[r2SCAN on r2SCAN+rVV10 geometries] fluorinated m-HfO2(-111) at a coverage of 18.3 F atoms nm⁻², C atom (in CH3Al; bonded to 3 H and Al) of reacted AlHMe2 (split into CH3Al (on F) and CH4 (with no bond to the surface)), 0.76 nm⁻² coverage (remark: the surface is metastable, as it has a lower form; other products may be lower): Bader effective charge of carbon in the ground state = -0.79 e, C Bader charge (core-hole state, incl. hole charge) = -1.40 e, number of electrons gained by the adsorbate on core-hole formation from Bader analysis, which overestimates the charge transfer = 0.10
[r2SCAN on r2SCAN+rVV10 geometries] Cl-terminated Si(100)-(2×1) (one Cl per dimer atom), C atom (in C4H11N; bonded to 3 C and N) of reacted tBuNH2 (bonded to the surface, from which Cl came loose), 0.85 nm⁻² coverage (remark: other products may be lower): Bader effective charge of carbon in the ground state = 0.28 e, C Bader charge (core-hole state, incl. hole charge) = -0.76 e, number of electrons gained by the adsorbate on core-hole formation from Bader analysis, which overestimates the charge transfer = 0.19
[r²SCAN] 4H-carborundum (No. 186), Si monovacancy adjacent to a P-on-C substitution, 4H polytype, charge -3, on the Si site with 4 C at 1.88 to 1.89 Å and the C site with 4 Si at 1.89 Å, atom: C with 3 Si at 1.78 Å, 2.1 Å from the defect: ground-state partial charge on carbon from Bader analysis = -2.62 e, change in C Bader charge relative to the perfect crystal = 0.11 e
[r2SCAN on r2SCAN+rVV10 geometries] hydroxylated monoclinic ZrO2(-111) surface (4.5 bridging OH/nm²), C atom (bonded to 3 H and O; one of 3 alike) of intact adsorbed Si(nPr)(OMe)3, 0.75 nm⁻² coverage (remark: a bond of the surface opens): Bader effective charge of carbon in the ground state = 0.50 e, C Bader charge (core-hole state, incl. hole charge) = -0.57 e, number of electrons gained by the adsorbate on core-hole formation from Bader analysis, which overestimates the charge transfer = 0.13, full span of initial-state C 1s XPS shifts within the set of like atoms (highest − lowest) = 0.35 eV
[r2SCAN on r2SCAN+rVV10 geometries] α-SiO2(0001) (quartz) with 9.7 geminal Si–OH groups per nm², C atom (in a molecule with no bond to the surface; bonded to 3 H and C; one of 2 alike) of intact adsorbed iPrOH, 0.70 nm⁻² coverage: Bader effective charge of carbon in the ground state = 0.05 e, C Bader charge (core-hole state, incl. hole charge) = -1.09 e, number of electrons gained by the adsorbate on core-hole formation from Bader analysis, which overestimates the charge transfer = 0.06
[r2SCAN on r2SCAN+rVV10 geometries] bare W(110) slab, C atom (bonded to 2 H and 2 C; C-C 1.51 to 1.52 Å) of intact adsorbed BuNH2, 0.88 nm⁻² coverage: Bader effective charge of carbon in the ground state = 0.04 e, C Bader charge (core-hole state, incl. hole charge) = -1.08 e, number of electrons gained by the adsorbate on core-hole formation from Bader analysis, which overestimates the charge transfer = 0.39
[r2SCAN on r2SCAN+rVV10 geometries] β-Si3N4 (0001) with surface densities of 6.0 nm⁻² for NH2 and 6.0 nm⁻² for NH, C atom (in a molecule with no bond to the surface; bonded to 2 H, N and C; one of 4 alike) of intact adsorbed Hf(NEtMe)4, 0.67 nm⁻² coverage: Bader effective charge of carbon in the ground state = 0.42 e, C Bader charge (core-hole state, incl. hole charge) = -0.72 e, number of electrons gained by the adsorbate on core-hole formation from Bader analysis, which overestimates the charge transfer = 0.06, full span of initial-state C 1s XPS shifts within the set of like atoms (highest − lowest) = 0.14 eV
[r²SCAN] α-aluminium oxide (No. 167), F-on-O substitution adjacent to a C-on-O substitution, charge -3, atom: C with 5 Al at 1.89 to 2.07 Å, part of the defect (remark: leaves out electrons in basins with no nucleus): ground-state partial charge on carbon from Bader analysis = -2.93 e
[r2SCAN on r2SCAN+rVV10 geometries] Ge(100)-p(2×2) (clean, buckled dimers), C atom (bonded to 2 H, C and S) of intact adsorbed BuSH, 0.78 nm⁻² coverage: Bader effective charge of carbon in the ground state = -0.17 e